Simulation summary

ordered W0.75Mo0.25Cr [#123]; DFT-r2SCAN; heat of formation: 0.15 eV per atom